Simulation summary

[DFT (r2SCAN)] interstitial O near the interface of amorphous SiO2 on amorphous InGaZnO4 (model 2), distance to interface 2 = 1.1 Å, in a-SiO2, local coordination 1 In + 1 O at q = +1, 3 In at q = -2 (remark: one site in one model; shallow levels aren't counted; includes a wider rearrangement of the stack; the defect moves or rebonds away from this site; its depth differs with its charge): stable charge state at the a-InGaZnO4 VBM = 1 e, equilibrium charge state at EF = EC in a-InGaZnO4 = -2 e